According to DFT (PBEsol), Zr$_{3}$Hf$_{2}$TiGe$_{2}$Si [Amm2, no. 38] has a longitudinal speed of sound in a polycrystal of 5.434 km/s, a transverse speed of sound in a polycrystal of 3.132 km/s and an elastic Debye temperature of 390.7 K. According to DFT (PBEsol), Sr$_{2}$Ga$_{3}$Ge [Pmm2, no. 25] has a longitudinal speed of sound in a polycrystal of 4.488 km/s, a transverse speed of sound in a polycrystal of 2.804 km/s and an elastic Debye temperature of 316.6 K. At the DFT (PBEsol) level, BeZnCd2S2Se2 [Pm] shows a longitudinal speed of sound in a polycrystal of 4.450 km/s, a transverse speed of sound in a polycrystal of 2.223 km/s and an elastic Debye temperature of 265.6 K. According to DFT (r2SCAN), AgZnVSO$_{3}$ [P1, no. 1] has a longitudinal speed of sound in a polycrystal of 3.703 km/s, a transverse speed of sound in a polycrystal of 1.662 km/s and an elastic Debye temperature of 217.6 K.